Calculated properties

CsTi2Cl7 in P21/m, (001) surface, ending in CsCl3 over Ti2Cl by r2SCAN+U+rVV10 → magnetic moment within the atomic spheres of the uppermost Ti atoms 0.79 μB
hexagonal Ta5S8(0001) surface in P6_3/mmc, #194, outermost layer half a plane of Ta, subsurface 4 S by DFT (r2SCAN) → magnetic moment within the atomic spheres of the uppermost Ta atoms 1.05 μB
tetragonal manganese gallium selenide(101) surface in P-42m, #111, outermost layer half a plane of GaSe2, subsurface Se by r2SCAN+rVV10 → magnetic moment within the atomic spheres of the uppermost Mn atoms 4.24 μB
1:2 ordered perovskite barium nickel niobate(01-12) surface, outermost layer half a plane of O, subsurface Ba by r2SCAN+U → magnetic moment within the atomic spheres of the uppermost Ni atoms 1.68 μB